r²SCAN ΔSCF on r²SCAN+rVV10 geometries run on zinc-blende ZnS(110) with 1 H₂S per top Zn (⅓ dissociated into SH and H), C atom (in C6H18HfN3; bonded to 3 H and N; one of 6 alike) of the adsorbed product of the step S-H* + Hf(NMe2)4 → S-Hf(NMe2)3* + HNMe2, at a coverage of 0.82/nm² (remark: not checked against measurements; the surface is metastable, as it has a lower form; the product may have lower forms) finished: core-level C 1s binding-energy shift (relative to C bonded to 3 H and N in gaseous Hf(NMe2)4, a mean over 8 such atoms) = -0.69 eV, initial-state part of the C 1s shift (relative to C bonded to 3 H and N in gaseous Hf(NMe2)4, a mean over 8 such atoms) = 0.19 eV, final-state (screening) part of the C 1s shift (relative to C bonded to 3 H and N in gaseous Hf(NMe2)4, a mean over 8 such atoms) = -0.88 eV
LAK on r²SCAN geometries run on indium gallium oxide (amorphous, 3 In per 1 Ga), O atom (bonded to 4 In; 3.46 Å from the defect) at an O vacancy holding one H (charge +1; as H on metal; the missing O was bonded to 4 In; nearest metals In at 1.9 Å, In at 2.3 Å, In at 2.6 Å, In at 2.8 Å and In at 3.3 Å) (remark: such values missed their lab check; a learned potential made the glass) finished: quadrupole coupling C_Q of ¹⁷O = 2.45 MHz
r²SCAN ΔSCF on r²SCAN+rVV10 geometries run on fluorinated monoclinic HfO2(-111), with 18.3 F per nm², O atom (bonded to O and 3 Hf of the surface) of adsorbed atomic O, coverage 0.76 per nm² (remark: its lab check passed, but had no case like this; the surface is metastable, as it has a lower form; a bond of the surface opens; less sure, as electrons probably drifted into a level that the hole pulls down) finished: core-level O 1s binding energy (from the vacuum level of the adsorbate-free surface, calibrated to one measured line) = 540.37 eV, core-level O 1s binding-energy shift (relative to the substrate's own line) = 2.53 eV, final-state (screening) part of the O 1s shift (relative to the substrate's own line) = -0.05 eV
r2SCAN run on La-doped m-ZrO₂ (P21/c), 6.25 cat% La, with 1.56% compensating O vacancies, on a (111) polar-phase template at +1% epitaxial strain, in its own energetically favored orientation, one Zr₃₀La₂O₆₃ quasirandom configuration (remark: not checked against measurements) finished: energy relative to the polar Pca21 film = 27.7 meV per formula unit
LAK on r²SCAN geometries run on amorphous In-Ga oxide (In:Ga = 2:1), O atom (bonded to 1 In and 2 Ga; 3.30 Å from the defect) at interstitial H (charge +1; as a hydroxyl; nearest metals In at 2.5 Å, In at 2.7 Å, In at 2.7 Å, In at 2.8 Å and In at 2.9 Å) (remark: such values missed their lab check; a learned potential made the glass) finished: quadrupole coupling C_Q of ¹⁷O = 4.93 MHz
a mean-field microkinetic model on r²SCAN+rVV10//rev-vdW-DF2 (worse than guessing on published processes) run on CoSi₂ growth by thermal atomic layer deposition on (110)-oriented, Co/Si-terminated CoSi₂ with alternating exposures to Co(N,N'-dimethylacetamidinato)2 (first) and Si₂H₆ (second), doses: 10 Pa for 2 s then 100 Pa for 10 s, with 5 s purges, Me-amd: N,N'-dimethylacetamidinate (remark: this model missed its lab check; the model has no sink for the precursor's carbon, so any that stays limits growth; the precursor may be bound too weakly, as this method favours another spin; no growth of CoSi2, with solid C favoured; that may be false, as this functional puts deposition too far uphill; not yet steady) finished: net Co growth per cycle (400 °C) = 0.0063 atoms/nm², net Si growth per cycle (400 °C) = 0.013 atoms/nm²
PBEsol on r²SCAN geometries run on molybdenum disilicide in I4/mmm, iron diffusion via vacancies, Mo sublattice, paired with V_Mo, rich limits at the elemental references or the onset of spontaneous vacancy formation, other compounds not considered (remark: the same calculation in r2SCAN missed its lab check; may not be converged with the cell's size; an upper bound; diffusion in real samples may be far faster) finished: activation energy of diffusion with equilibrium vacancies (Mo-rich) = 9.83 eV, activation energy of diffusion with equilibrium vacancies (Si-rich) = 8.03 eV
HSE06 run on bixbyite indium oxide, nitrogen substituting for oxygen paired with gallium substituting for indium, charge +3, spin 1, on the In site with 6 O at a mean 2.19 Å, about C1 symmetry, nucleus: In with 5 O at 2.09 to 2.17 Å, 2.87 Å from the atom with the most spin (remark: the ground state is unsure; the isotropic part lacks core polarization) finished: isotropic ¹¹⁵In hyperfine coupling a = -19.2 MHz, axial ¹¹⁵In hyperfine coupling b (A∥ = a + 2b) = 2.44 MHz
HSE06 on r²SCAN geometries run on amorphous In-Ga-Zn-O (In:Ga:Zn = 1:4:1), O atom (bonded to 1 In and 2 Ga; 2.72 Å from the defect) at an O vacancy holding one H (charge -1; as H on metal; the missing O was bonded to 1 In and 2 Ga; nearest metals Ga at 1.8 Å, Ga at 2.0 Å, In at 2.5 Å, Zn at 3.3 Å and Ga at 3.4 Å) (remark: such values missed their lab check; a learned potential made the glass; it may ionize in a larger cell; metals trap two of the electrons, and in HSE06 such forms are almost never as stable as charge +1) finished: quadrupole coupling C_Q of ¹⁷O = 5.37 MHz
r²SCAN+rVV10 run on bulk-phase Ni in Fm-3m, etch reaction Ni(s) + 3 CO(g) → Ni(CO)3(g) (remark: not checked against measurements) finished: overall reaction energy per atom removed = -1.45 eV
HSE06 run on α-gallium nitride, molybdenum interstitial defect, charge +1, spin 1/2, about C3v symmetry, nucleus: Ga with 4 N at 1.92 to 1.95 Å, 4.13 Å from the atom with the most spin, mean of 3 alike finished: quadrupole coupling eQVzz/h of ⁶⁹Ga = 4.70 MHz, field-gradient asymmetry η = 0.03, net spin on the atom (in its Voronoi cell) = 0.001 electrons, net p spin on the atom (in its PAW sphere) = -0.001 electrons, net d spin on the atom (in its PAW sphere) = 0.001 electrons
r2SCAN run on Ni₂Al₃ in P3̄m1, tungsten substituting for aluminum, lowest-energy inequivalent site, rich limits bounded by the elemental phases or spontaneous vacancy formation, competing compounds not considered (remark: not checked against measurements) finished: solution energy (Ni-rich, W from bulk W) = 1.52 eV, solution energy (Al-rich, W from bulk W) = 2.58 eV
r2SCAN run on gallium zinc oxide (amorphous, 1 Ga per 5 Zn), O atom (bonded to 2 Ga and 1 Zn; 3.18 Å from the defect) at interstitial H (charge -1; as a hydroxyl; nearest metals Ga at 2.4 Å, Zn at 2.6 Å, Zn at 2.7 Å, Zn at 2.8 Å and Zn at 2.8 Å) (remark: not checked against measurements; a learned potential made the glass; metals trap two of the electrons, and in HSE06 such forms are almost never as stable as charge +1; includes a lasting rearrangement of the glass; without the cell's charged background, about 0.2 eV higher per unit of positive charge; with the core hole its sign may differ) finished: initial-state O 1s binding-energy shift (relative to its element's mean in the defect-free film) = 0.16 eV, initial-state O 1s binding-energy shift (relative to the same atom without the defect) = 0.03 eV
r2SCAN run on indium gallium oxide (amorphous, 1 In per 5 Ga), O atom (of a hydroxyl; neighbours Ga at 1.95 Å (which has 5 O), In at 2.20 Å (6 O); H at 0.969 Å; 0.97 Å from the defect) at interstitial H (charge -1; as a hydroxyl; nearest metals Ga at 2.5 Å, In at 2.7 Å, Ga at 2.7 Å, Ga at 2.9 Å and Ga at 2.9 Å) (remark: such values missed their lab check; a learned potential made the glass; metals trap two of the electrons, and in HSE06 such forms are almost never as stable as charge +1; the sign means little, as η is near 1) finished: quadrupole coupling C_Q of ¹⁷O = 7.00 MHz, field-gradient asymmetry η = 0.87
r²SCAN+rVV10 run on ordered In₀.₇₅Al₀.₂₅As in P4̄3m, platinum substituting for indium, chemically ordered alloy (remark: the spin is unsure) finished: unpaired electrons (charge +2) = 1, unpaired electrons (charge 0) = 1, local moment on the Pt atom (charge +2, in its PAW sphere) = 0.23 μB, local moment on the Pt atom (charge 0, in its PAW sphere) = 0.31 μB
ωB97M-V//ωB97X-D3(BJ) run on gas-phase abstraction Ru(acac)2(CO)2 + CH3 → Ru(CH3C(O)CHC(CH2)O)(acac)(CO)2 + CH4, acac: acetylacetonate (remark: this method missed its lab check on activation energies) finished: activation enthalpy at 298 K (from separated reactants, doublet path) = 37.2 kJ/mol
RPBE on r²SCAN+rVV10 geometries run on w-Al₀.₆₇Sc₀.₃₃N(0001) capacitor (Mo(110) electrodes, shorted, V = 0), 8 cation planes thick, ordered alloy with zigzag chains of the rarer cation, bcc Mo strained to fit the film, single domain, with Y in place of all the outermost cations at its top interface, at the top electrode (remark: the same calculation in r2SCAN+rVV10 missed its lab check; an interface reacted; carriers spilled into the film in r2SCAN+rVV10, so barriers and fields reflect a pinned band edge, not the interface; includes any change in the interface's bonding) finished: change in the electron barrier on polarization switching (pointing away from the electrode minus toward it) = -1.93 eV
r2SCAN run on niobium disilicide in P6₂22, lithium diffusion via vacancies, substituting for Si, as a complex with a vacant Si site finished: Bader charge of Li (in the lowest state) = 0.83 e, magnetic moment of Li (in the lowest state) = 0 μB, relaxation volume (in the lowest state) = 1.1 Å³, shortest Li-Si distance (in the lowest state) = 2.65 Å, shortest Li-Nb distance (in the lowest state) = 2.66 Å
r2SCAN run on indium zinc oxide (amorphous, 1 In per 2 Zn), In atom (bonded to 4 O and 1 H; to 5 O without the defect; 1.91 Å from the defect) at an O vacancy holding one H (charge -1; as H on metal; the missing O was bonded to 2 In and 2 Zn; nearest metals Zn at 1.9 Å, In at 1.9 Å, Zn at 2.4 Å, In at 2.6 Å and Zn at 3.0 Å) (remark: not checked against measurements; a learned potential made the glass; it may ionize in a larger cell; metals trap two of the electrons, and in HSE06 such forms are almost never as stable as charge +1; without the cell's charged background, about 0.2 eV higher per unit of positive charge; with the core hole its sign may differ) finished: initial-state In 1s binding-energy shift (relative to its element's mean in the defect-free film) = 0.09 eV, initial-state In 1s binding-energy shift (relative to the same atom without the defect) = -0.05 eV
r²SCAN+rVV10 on rev-vdW-DF2 geometries run on bare monoclinic ZrO₂(001) substrate, ordered monolayer of the alcohol C8H18O (R-OH → RO* + H*, R = octyl, H* on a surface anion), surface density 3.73 molecules per nm², 1 in each cell (remark: not checked against measurements; the surface may rebuild to a lower form) finished: reaction energy per molecule (from the uncoated surface and the gas, negative if favourable) = -2.75 eV
r²SCAN+rVV10 run on β-Si3N4(0001) with 6.0 NH2 and 6.0 NH per nm², loss peak (mostly the scissor of NH2 bonded to Hf) in the infrared difference spectrum (after less before, reacting groups only, field normal to the surface, 20 cm-1 line width) of the step N-HfCl(NH2)2* + NH3 → N-Hf(NH2)3* + HCl (earlier: HfCl4 binds at N-H and loses Cl as HCl, then NH3 replaces the grafted group's Cl with NH2, releasing HCl (twice)), 1.5 nm² cell (remark: such values missed their lab check in r2SCAN+rVV10; the product may have lower forms) finished: harmonic wavenumber = 1549 cm-1
r2SCAN run on Ta₄N₃ in I4/mmm, tin substituting for nitrogen, NaCl-type lattice with ordered vacancies, most favourable of the nonequivalent sites finished: Bader charge of Sn = -1.06 e, magnetic moment of Sn = 0 μB, relaxation volume = 21.3 Å³, shortest Sn-Ta distance = 2.50 Å, shortest Sn-N distance = 3.10 Å
HISS run on quartz (silica) in P3₂21, arsenic substituting for silicon paired with aluminum substituting for silicon, overall spin moment 1 μB when the defect charge is -1, 0 μB when it is -2 (remark: one charge is never the lowest (negative U); the pair isn't bound at some charges) finished: mass-weighted displacement ΔQ between the charge states (-1/-2) = 3.01 amu^½ Å, largest displacement of an atom between the charge states (-1/-2) = 0.28 Å
HSE06 on r²SCAN geometries run on indium zinc oxide (amorphous, 2 In per 1 Zn), Zn atom (bonded to 4 O; to 5 O without the defect; 3.06 Å from the defect) at two interstitial H from a split H2 (charge 0; as one H on metal and a hydroxyl; the metals nearest to either H are Zn at 1.7 Å, In at 2.1 Å, In at 2.6 Å, In at 2.8 Å and In at 2.9 Å) (remark: such values missed their lab check; a learned potential made the glass) finished: quadrupole coupling C_Q of ⁶⁷Zn = 26.7 MHz
transition-state theory on r²SCAN+rVV10 with PBEsol's prefactor run on lone Ag adatom at a square-microfaceted A step on Ti(0001) (remark: this method missed its lab check on barriers) finished: rate per path of descending the step by a hop (25 °C) = 60 s⁻¹, rate per path of descending the step by a hop (100 °C) = 7100 s⁻¹, rate per path of descending the step by a hop (250 °C) = 1.6e+06 s⁻¹, rate per path of descending the step by a hop (400 °C) = 3.3e+07 s⁻¹
PBE0-D3(BJ) on r²SCAN+rVV10 geometries run on ZnSnO₃ in non-crystalline form, reaction Zn-O + HF → Zn-F + H-O of one molecule with one Zn-O bond, for one 2.07 Å Zn–O bond chosen for a low-energy transition state, attacked Zn bonded to 4 O, leaving O bonded to 3 Zn and 1 Sn at 97°, 111° and 125° to that bond (remark: a learned potential made the glass; the molecule falls apart with no barrier) finished: theoretical gap of the cell at Γ (in the product) = 3.15 eV
optB88-vdW//rev-vdW-DF2 run on the reaction TiF4* → TiF3* + F* on Al-terminated Al3Ti(110) precovered with 17.1 Al per nm², 1.4 nm² cell (remark: the same calculation in rev-vdW-DF2 missed its lab check on clean surfaces' barriers; a structure isn't fully relaxed; DFT didn't follow the whole path; it binds differently on the clean surface) finished: energy of the transition state less that on the clean surface, both relative to the gas = 0.95 eV
PBEsol on r²SCAN geometries run on Ru₂Al₃ in I4/mmm, iron diffusion via vacancies, substituting for Al, as a complex with a vacant Al site (remark: not checked against measurements; an upper bound; activation energies built on it missed their lab check) finished: migration barrier (within the (001) plane) = 0.85 eV, upper bound on the migration barrier (in all three dimensions) = 3.03 eV, top of the highest hop in which the guest moves (above the lowest guest-vacancy pair) = 0.67 eV
HSE06 run on N replacing O near the interface of an amorphous Al₂O₃ layer on amorphous InGa₃Zn₂O₈, distance to interface 1 = 6.3 Å, in a-InGa₃Zn₂O₈, nearest neighbors 1 × Ga, 2 × In, 1 × Zn (remark: one site in one model; a metastable level; the glass itself may hold the carrier; not converged with the cell's size; this method missed its lab check) finished: transition level above valence band of amorphous InGa3Zn2O8 (+1/0) = 2.35 eV, transition level below conduction band of amorphous InGa3Zn2O8 (+1/0) = 0.51 eV, transition level above valence band of amorphous Al2O3 (+1/0) = 2.13 eV, transition level below conduction band of amorphous Al2O3 (+1/0) = 3.31 eV
transition-state theory on r²SCAN+rVV10 run on Si₄₄O₆₆ model of amorphous SiOₓ with x = 1.5, reaction Si-O + HCl → Si-Cl + H-O of one molecule with one Si-O bond, at one Si–O bond (1.66 Å) chosen for its low-lying transition state, where the attacked Si has 3 O and 1 Si neighbors and the leaving O has 2 Si neighbors and a bond angle of 121° (remark: not checked against measurements; the glass is a bond-switching model; may be several orders of magnitude too high; rough, as the saddle's unstable mode wasn't resolved; a higher saddle may lie on the way; no tunnelling or back reaction) finished: log10 of the rate constant in s⁻¹ (once the molecule is beside the bond, 25 °C) = 2.4, log10 of the rate per bond in s⁻¹ (in equilibrium with the gas at 1 bar, 25 °C) = -4.0
r2SCAN run on ferroelectric lithium niobate in R3c, iron interstitial defect (remark: the guest may have taken a host atom's site) finished: Bader charge of the Fe atom (defect charge +5) = 1.99 e, Bader charge of the Fe atom (defect charge +3) = 1.88 e, Bader charge of the Fe atom (defect charge +2) = 1.55 e, Bader charge of the Fe atom (defect charge +1) = 1.38 e
ωB97M-V//r²SCAN+rVV10 run on GaAs(110) surface, no adsorbates or surface termination groups, reaction SiH3(NiPr2) → SiH3* + NiPr2* (dissociative adsorption), surface cell area 1.35 nm² (remark: not checked against measurements) finished: adsorption energy before reaction (negative if bound) = -0.86 eV, reaction energy (from the separated reactants to the product) = -0.47 eV, reaction energy (from the separated reactants to the product, at the best site found) = -0.54 eV